DFT results

With DFT (r2SCAN), we obtain for grain-boundary S in bcc Mo, S3 (112)[1-10] symmetric tilt boundary (one solute atom per 0.73 nm²) (remark: not checked against measurements) a solute energy at the fracture surface, left in place after cleavage, relative to substitutional solution in bulk Mo (negative = segregates) of -3.82 eV.